hybrid DFT (HSE06) gives Li2MgGeSeS3 in P1 a ΔH_mix relative to Li2MgGeS4 (I-4) and Li2MgGeSe4 (I-4) of 3.334 meV per atom.